{"compound": "Ca3AgAl5", "space_group": "P-3m1", "method": "r2SCAN with the coupling to phonons", "γ (r2SCAN) [mJ/(mol K²)]": 12.98}